DFT results

Task: estimate the r2SCAN+rVV10 result for the etch step *NbO + *F → NbOF(g) (the Nb is an adatom, and takes F from the terrace) on Nb(110) at a terrace loading of 0.8 F/nm² (1.23 nm² cell).
Answer: q_Bader(Nb, reacting atom) at the TS 0.42 e and q_Bader(F, reacting atom) at the TS -0.81 e

Task: estimate the r2SCAN+rVV10 result for the reaction O-Nb(OEt)4* + H2O → O-Nb(OH)(OEt)3* + EtOH (co-reactant's ligand exchange; following O-H* + Nb(OEt)5 → O-Nb(OEt)4* + EtOH; the grafted Nb is bonded to one O and one OH of the surface) on α-cristobalite SiO2(101) slab with 4.9 single Si–OH groups per square nanometer of surface (1.63 nm² cell) (remark: charges from the smooth valence density).
Answer: Bader partial charge q of the Nb reaction center in the transition state 2.84 e